Formula & Space group & Functional & Result \\
\hline
LiInTeS & I212121 & AMSET without the carriers' screening of phonons (r2SCAN's bands fitted to HSE06's, with spin-orbit coupling) & ratio of POP to total scattering rate for holes in the pristine crystal at T = 600 K 94 %; best-to-worst-axis S²σ ratio at 600 K from AMSET, at the hole concentration that maximises the best-axis S²σ 9.3; (S²σ)_max for hole doping along the highest-PF axis (AMSET, T = 600 K) 15.6 μW/(cm K²); hole conductivity σ_p from AMSET (10¹⁹ holes/cm³, 600 K) 13 S/cm; μ_p from AMSET at 600 K and 10¹⁹ holes/cm³ 8 cm²/(V s) \\
Ge2PtSr & Immm, #71 & r2SCAN & charge-current spin polarization P_j (majority spin positive) 0.00 %; smallest principal plasma frequency 2.29 eV; plasma frequency maximized over polarization directions 4.45 eV; bulk resistivity times mean free path, ρ_0λ 24.4 10⁻¹⁶ Ω m²; product of bulk resistivity and mean free path along the most favourable axis 15.6 10⁻¹⁶ Ω m²; ρλ along the worst axis 42.9 10⁻¹⁶ Ω m² \\